Calculated properties

Within LAK on r2SCAN geometries, an In atom (neighbours O at 2.02, 2.07, 2.09 and 2.13 Å; nearest metal In at 3.20 Å; 3.0 Å from the defect) at interstitial H (charge +1; as a hydroxyl; nearest metals Zn at 2.4 Å, In at 2.7 Å, In at 2.8 Å, In at 3.0 Å and In at 3.5 Å) in amorphous ternary oxide containing indium and zinc in a mole ratio of 5 to 1 (remark: such values missed their lab check, which had only other elements; a learned potential made the glass) is found to have a quadrupole coupling C_Q of ¹¹⁵In of 217 MHz and a field-gradient asymmetry η of 0.79.
An In atom (bonded to 5 O at 2.04 to 2.15 Å) in amorphous In-Ga-Zn oxide (In:Ga:Zn = 10:1:1) (defect-free, quenched sample 5) was studied in LAK on r2SCAN geometries (remark: such values missed their lab check, which had only other elements; a learned potential made the glass), where its quadrupole coupling C_Q of ¹¹⁵In equals 164 MHz.
An In atom (bonded to 6 O; 3.01 Å from the defect) at interstitial H (charge +1; as a hydroxyl; nearest metals Ga at 2.3 Å, In at 2.4 Å, Ga at 2.6 Å, In at 3.0 Å and In at 3.4 Å) in amorphous ternary oxide containing indium and gallium in a mole ratio of 2 to 1 was studied in r²SCAN (remark: such values missed their lab check, which had only other elements; a learned potential made the glass), where its quadrupole coupling C_Q of ¹¹⁵In equals -204 MHz and its field-gradient asymmetry η equals 0.76.
An In atom (bonded to 5 O at 2.08 to 2.22 Å) in amorphous InGaZnO_x (In/Ga/Zn molar ratio 1/3/2) (non-defective cell, melt-quench realization 6) was studied in r2SCAN with semicore states (remark: such values missed their lab check, which had only other elements; a learned potential made the glass), where its quadrupole coupling C_Q of ¹¹⁵In equals -221 MHz.
Within LAK on r2SCAN geometries, an In atom (bonded to 6 O at 2.07 to 2.53 Å) in amorphous ternary oxide containing indium and gallium in a mole ratio of 1 to 1 (non-defective cell, melt-quench realization 7) (remark: such values missed their lab check, which had only other elements; a learned potential made the glass) is found to have a quadrupole coupling C_Q of ¹¹⁵In of 283 MHz.
An In atom (bonded to 6 O; 3.31 Å from the defect) at interstitial H (charge -1; as H on metal; nearest metals In at 2.0 Å, In at 2.0 Å, Ga at 2.6 Å, Zn at 3.2 Å and In at 3.3 Å) in amorphous In-Ga-Zn oxide (In:Ga:Zn = 2:3:1) was studied in LAK on r2SCAN geometries (remark: such values missed their lab check, which had only other elements; a learned potential made the glass; usually not the lowest form at this charge), where its quadrupole coupling C_Q of ¹¹⁵In equals -110 MHz.
Within LAK on r2SCAN geometries, an In atom (bonded to 6 O; 3.85 Å from the defect) at an O vacancy with one H 3.5 Å away (charge -1; as H on metal; the missing O was bonded to 1 In and 3 Zn; the metals nearest to the vacant site are In at 1.6 Å, In at 1.8 Å, Zn at 2.0 Å, Zn at 3.6 Å and In at 3.9 Å) in amorphous InGaZnO4 quenched at 270 K/ps (remark: such values missed their lab check, which had only other elements; a learned potential made the glass; metals trap two of the electrons, and in HSE06 such forms are almost never as stable as charge +1; includes a lasting rearrangement of the glass) is found to have a quadrupole coupling C_Q of ¹¹⁵In of 160 MHz.
Within LAK on r2SCAN geometries, an In atom (bonded to 5 O; 3.90 Å from the defect) at an O vacancy with one H 3.6 Å away (charge -1; as H on metal; the missing O was bonded to 2 In, 1 Ga and 1 Zn; the metals nearest to the vacant site are Zn at 1.8 Å, In at 1.8 Å, Zn at 2.5 Å, In at 2.7 Å and In at 3.5 Å) in amorphous InGaZnO_x (In/Ga/Zn molar ratio 4/1/1) (remark: such values missed their lab check, which had only other elements; a learned potential made the glass; it may ionize in a larger cell; metals trap two of the electrons, and in HSE06 such forms are almost never as stable as charge +1) is found to have a quadrupole coupling C_Q of ¹¹⁵In of -220 MHz.
An In atom (bonded to 5 O; 2.78 Å from the defect) at interstitial H (charge -1; as a hydroxyl; nearest metals Zn at 2.3 Å, Zn at 2.4 Å, Zn at 2.5 Å, Zn at 2.5 Å and Zn at 2.5 Å) in amorphous In-Zn oxide (In:Zn = 1:3) was studied in HSE06 on r2SCAN geometries (remark: such values missed their lab check, which had only other elements; a learned potential made the glass; it may ionize in a larger cell; metals trap two of the electrons, and in HSE06 such forms are almost never as stable as charge +1), where its quadrupole coupling C_Q of ¹¹⁵In equals 373 MHz.
Within r²SCAN, an In atom (bonded to 6 O; 3.76 Å from the defect) at an O vacancy (charge 0; the missing O was bonded to 3 In; nearest metals In at 1.7 Å, In at 2.3 Å, In at 2.5 Å, In at 3.0 Å and In at 3.2 Å) in amorphous ternary oxide containing indium and zinc in a mole ratio of 2 to 1 (remark: such values missed their lab check, which had only other elements; a learned potential made the glass; the structure isn't a minimum in HSE06) is found to have a quadrupole coupling C_Q of ¹¹⁵In of 140 MHz and a field-gradient asymmetry η of 0.27.
An In atom (bonded to 6 O; 3.46 Å from the defect) at an O vacancy holding two H (charge +2; as one H on metal and a hydroxyl; the missing O was bonded to 2 In and 1 Ga; nearest metals In at 2.0 Å, In at 2.1 Å, Ga at 2.8 Å, Ga at 3.0 Å and Ga at 3.4 Å) in amorphous InGaZnO_x (In/Ga/Zn molar ratio 3/2/1) was studied in r²SCAN (remark: such values missed their lab check, which had only other elements; a learned potential made the glass), where its quadrupole coupling C_Q of ¹¹⁵In equals -226 MHz and its field-gradient asymmetry η equals 0.67.
An In atom (bonded to 5 O; 3.52 Å from the defect) at an O vacancy holding one H (charge +1; as H on metal; the missing O was bonded to 4 In; nearest metals In at 2.3 Å, In at 2.4 Å, In at 2.5 Å, In at 2.5 Å and In at 3.0 Å) in amorphous In2O3 was studied in LAK on r2SCAN geometries (remark: such values missed their lab check, which had only other elements; a learned potential made the glass), where its quadrupole coupling C_Q of ¹¹⁵In equals 168 MHz.
An In atom (bonded to 4 O and 1 H; to 5 O without the defect; 1.83 Å from the defect) at an O vacancy holding one H (charge -1; as H on metal; the missing O was bonded to 2 In and 2 Zn; nearest metals Zn at 1.8 Å, In at 1.9 Å, In at 1.9 Å, Zn at 2.5 Å and Zn at 3.1 Å) in amorphous InGaZnO_x (In/Ga/Zn molar ratio 5/1/6) was studied in HSE06 on r2SCAN geometries (remark: such values missed their lab check, which had only other elements; a learned potential made the glass; the structure isn't a minimum in HSE06; metals trap two of the electrons, and in HSE06 such forms are almost never as stable as charge +1), where its quadrupole coupling C_Q of ¹¹⁵In equals -263 MHz.
An In atom (bonded to 5 O; 2.54 Å from the defect) at an O vacancy holding two H (charge +2; as one H on metal and a hydroxyl; the missing O was bonded to 2 Ga; nearest metals Ga at 1.8 Å, Ga at 2.0 Å, Ga at 2.7 Å, In at 3.3 Å and In at 3.5 Å) in amorphous In-Ga oxide (In:Ga = 1:2) was studied in LAK on r2SCAN geometries (remark: such values missed their lab check, which had only other elements; a learned potential made the glass), where its quadrupole coupling C_Q of ¹¹⁵In equals 297 MHz.
Within LAK on r2SCAN geometries, an In atom (bonded to 5 O; 3.80 Å from the defect) at two interstitial H from a split H2 (charge 0; as one H on metal and a hydroxyl; the metals nearest to either H are Zn at 1.7 Å, Zn at 2.0 Å, In at 2.5 Å, In at 2.6 Å and In at 2.6 Å) in amorphous InGaZnO_x (In/Ga/Zn molar ratio 5/1/3) (remark: such values missed their lab check, which had only other elements; a learned potential made the glass; the sign means little, as η is near 1) is found to have a quadrupole coupling C_Q of ¹¹⁵In of -156 MHz.
Within HSE06 on r2SCAN geometries, an In atom (bonded to 6 O; 3.64 Å from the defect) at an O vacancy (charge +2; the missing O was bonded to 1 Ga and 3 Zn; nearest metals Ga at 1.8 Å, Zn at 2.0 Å, Zn at 2.3 Å, Zn at 2.5 Å and Ga at 2.9 Å) in amorphous InGaZnO_x (In/Ga/Zn molar ratio 1/1/4) (remark: such values missed their lab check, which had only other elements; a learned potential made the glass) is found to have a quadrupole coupling C_Q of ¹¹⁵In of -242 MHz.